{"formula": "VTi3O8", "sg": "No. 115", "case": "at 5 GPa", "xc": "GGA-PBE", "change in volume [%]": -2.825}
{"formula": "CuCs2AsBr6", "sg": "No. 123", "case": "at 1.5 GPa", "xc": "GGA-PBEsol", "change in volume [%]": -4.417}
{"formula": "SnZnN2", "sg": "No. 160", "case": "at 3 GPa", "xc": "GGA-PBEsol", "change in volume [%]": -2.004}
{"formula": "Ag2I3", "sg": "No. 167", "case": "at 4.5 GPa", "xc": "r²SCAN", "change in volume [%]": -10.39}
{"formula": "MgSnGe2O4", "sg": "I4mm", "case": "at 1 GPa", "xc": "rev-vdW-DF2", "change in volume [%]": -1.964}
{"formula": "Al2Cu3Rh3", "sg": "No. 166", "case": "at 4 GPa", "xc": "GGA-PBE", "change in volume [%]": -2.586}
{"formula": "ZnBaSe2", "sg": "No. 156", "case": "at 1 GPa", "xc": "GGA-PBE", "change in volume [%]": -3.564}
{"formula": "Ti3La2Li2O10", "sg": "No. 139", "case": "at 4 GPa", "xc": "GGA-PBEsol", "change in volume [%]": -3.283}
{"formula": "Ni2AsBr", "sg": "No. 187", "case": "at 10 GPa", "xc": "GGA-PBEsol", "change in volume [%]": -8.653}
{"formula": "ZnCu2Ni", "sg": "No. 123", "case": "at 8 GPa", "xc": "GGA-PBE", "change in volume [%]": -4.836}
{"formula": "Sn2SSe3", "sg": "No. 156", "case": "at 3 GPa", "xc": "PBE+D3(BJ)", "change in volume [%]": -7.102}
{"formula": "AlCoAg2", "sg": "No. 123", "case": "at 6 GPa", "xc": "GGA-PBEsol", "change in volume [%]": -3.616}